p(2×2) asymmetric-dimer phase of clean Si0.5Ge0.5(100), I atom (bonded to Si, and to Si of the surface) of intact adsorbed SiH2I2, surface concentration Γ = 0.82 nm⁻²; r2SCAN ΔSCF on r2SCAN+rVV10 geometries (remark: its lab check passed, but had no case like this; one random arrangement of the alloy; at best metastable, as a reacted form is lower); core-level I 3d5/2 binding energy (from the vacuum level of the adsorbate-free surface, calibrated to one measured line): 625.90 eV
bare hexagonal La2O3(0001) surface, I atom (in H2ISi; bonded to Si, and to La of the surface) of reacted SiH2I2 (split into H2ISi (on La and O) and I (on La)), surface concentration Γ = 0.83 nm⁻²; r2SCAN ΔSCF on r2SCAN+rVV10 geometries (remark: its lab check passed, but had no case like this; other products may be lower; a little less sure, as it converged slowly); core-level I 3d5/2 binding energy (from the vacuum level of the adsorbate-free surface, calibrated to one measured line): 625.13 eV
bare monoclinic ZrO2(-111), I atom (bonded to Hf) of intact adsorbed HfI4, coverage 0.75 per nm²; r2SCAN ΔSCF on r2SCAN+rVV10 geometries (remark: its lab check passed, but had no case like this); core-level I 3d5/2 binding energy (from the vacuum level of the adsorbate-free surface, calibrated to one measured line): 623.88 eV
bare Cu2O(111), I atom (bonded to Cu of the surface) of reacted SiH2I2 (split into H2ISi (on Cu and O) and I (on Cu)), coverage 0.81 per nm²; PBEsol ΔSCF on r2SCAN+rVV10 geometries (remark: its lab check passed, but had no case like this; another termination may be more stable; the surface is metastable, as it has a lower form; includes a rearrangement of the slab; other products may be lower); core-level I 3d5/2 binding energy (from the vacuum level of the adsorbate-free surface, calibrated to one measured line): 624.43 eV
clean monoclinic HfO2(-111) slab, I atom (bonded to Hf, and to Hf of the surface; I-Hf 2.93 Å, I-surface Hf 3.18 Å) of intact adsorbed HfI4, surface concentration Γ = 0.76 nm⁻²; HSE06 ΔSCF on r2SCAN+rVV10 geometries (remark: its lab check passed, but had no case like this); core-level I 3d5/2 binding energy (from the vacuum level of the adsorbate-free surface, calibrated to one measured line): 624.24 eV